Computed values

When Pt5TiAs [P4/mmm, tetragonal] is calculated with r²SCAN, the resistivity times mean free path along worst axis is 29.5 ×10⁻¹⁶ Ω m².
We ran r²SCAN on Ru6VNb5 [Immm, orthorhombic] and found that its resistivity times mean free path along worst axis is 19.1 ×10⁻¹⁶ Ω m².
We ran r2SCAN+rVV10 on Zn2Ca3Sb4 [C2/m, monoclinic] and found that its resistivity times mean free path along worst axis is 242 ×10⁻¹⁶ Ω m².
We ran r2SCAN+rVV10 on Pd2TeSe3 [C2/m, monoclinic] and found that its resistivity times mean free path along worst axis is 20.2 ×10⁻¹⁶ Ω m².
When NbCo2Cu [P4/mmm] is calculated with r²SCAN, the resistivity times mean free path along worst axis is 65.1 ×10⁻¹⁶ Ω m².
We ran r²SCAN on Mg8PdAu2 [C2/m] and found that its resistivity times mean free path along worst axis is 16.3 ×10⁻¹⁶ Ω m².
We ran r²SCAN on HfZrTiNb [P4mm] and found that its resistivity times mean free path along worst axis is 12.6 ×10⁻¹⁶ Ω m².
When Ga2Rh2Mg [P4/mbm, tetragonal] is calculated with r²SCAN, the resistivity times mean free path along worst axis is 15.6 ×10⁻¹⁶ Ω m².
When Pt9Co2Fe [P4/mmm, tetragonal] is calculated with r²SCAN, the resistivity times mean free path along worst axis is 10.2 ×10⁻¹⁶ Ω m² and the spin polarisation of current is 32 %.
When Ag2RhCa6 [P-62m, hexagonal] is calculated with r²SCAN, the resistivity times mean free path along worst axis is 35.6 ×10⁻¹⁶ Ω m².
When BaMg2Au2Sn2 [R-3m] is calculated with r²SCAN, the resistivity times mean free path along worst axis is 38.9 ×10⁻¹⁶ Ω m².
When AuMo5Ta6 [Immm, orthorhombic] is calculated with r²SCAN, the resistivity times mean free path along worst axis is 19.9 ×10⁻¹⁶ Ω m².